Calculated properties

compound & space group & case & method & result \\
\hline
Li1 Ni1 Y1 & No. 51 & - & PBEsol & mean atomic volume 20.3 Å^3/atom \\
Ga1 S2 Sb1 Se1 & No. 36 & - & r2SCAN+D3(BJ) & hole effective mass (harmonic mean over directions) 0.775 mₑ; median optical transition energy 4.452 eV \\
Cd1 Mo1 O6 Te1 & No. 113 & +1% [110] uniaxial strain & r2SCAN+rVV10 & elastic strain energy 0.516 meV per atom; σ$_{uniaxial}$ (tensile > 0) 1.192 GPa \\
calcium oxide (CaO) & - & (110) in-plane biaxial strain of -1.2% & GLLB-SC & hole effective mass (harmonic mean over directions) 1.089 mₑ \\
Pd3Se4 & C2/m & -1.5% uniaxial strain along [100], other dimensions held & PET-MAD-S 1.6 (machine-learned potential) & elastic strain energy 1.405 meV per atom; σ$_{uniaxial}$ (tensile > 0) -1.551 GPa \\
hexagonal close-packed nickel & - & (10-10) in-plane biaxial strain of -3% & r2SCAN & lowest zone-center optical phonon frequency (negative if imaginary) 114.3 cm^-1 \\
Nb1 Rb3 Se1 Te3 & No. 160 & - & optB88-vdW & lowest zone-center optical phonon frequency (negative if imaginary) 39.39 cm^-1 \\
Ag3 As2 Cs1 Rb2 & No. 166 & (0001) in-plane biaxial strain of -1.5% & HSE06 & mean atomic volume 31.2 Å^3/atom \\
Ga1 La1 Pt2 & No. 194 & - & SevenNet-0 (machine-learned potential) & formation energy from the elements -1.03 eV atom⁻¹ \\
In9Al3O2 & P-3m1 & - & PET-OMat-S (machine-learned potential) & mean atomic volume 22.9 Å^3/atom \\
MgCd3SeTe3 & P3m1 & - & SCAN & photon energy at which the absorption coefficient reaches 10 μm⁻¹ 2.646 eV; optical reflectivity at a wavelength of 589 nm 24.32 %; 589 nm refractive index 2.928; 589 nm extinction coefficient 0.211; 193 nm refractive index 1.709; 193 nm extinction coefficient 2.018 \\
Pt5 S1 Se8 Te1 & No. 156 & - & HSE06+D3(BJ) & calculated energy gap 0.00 eV \\